NiPd14Sb in Amm2 by r²SCAN -> per-atom electron population of the occupied Ni(3d) states 8.7, mean energy of the filled nickel 3d states measured from the Fermi level -2.15 eV, per-atom electron population of the occupied Pd(4d) states 9.3, mean energy of the filled palladium 4d states measured from the Fermi level -2.56 eV, per-atom electron population of the occupied Sb(5s) states 1.5, mean energy of the filled antimony 5s states measured from the Fermi level -10.45 eV
Cs3PrEr2Te6 in C2/m by r²SCAN+rVV10 shifted to the HSE06 gap -> refractive index along c* at a wavelength of 589 nm 2.62, real part of the refractive index for E ∥ b at 589 nm 2.84, refractive index n_a at 589 nm 2.84